Formula & System & experimental value & Method & Work function φ [eV] \\
\hline
palladium & (001) surface, 17.7 Å thin film & Pd (Fm-3m): work function = 5.22 eV (polycrystal, photoelectric effect) & PBEsol & 5.1 \\